Calculated properties

r2SCAN+rVV10 predicts that H atom adsorbed on bare In0.5Ga0.5As(110) (0.69 adsorbates per nm²) (remark: the alloy is an ordered stand-in) has a shortest bond from adsorbate H to surface As of 1.51 Å.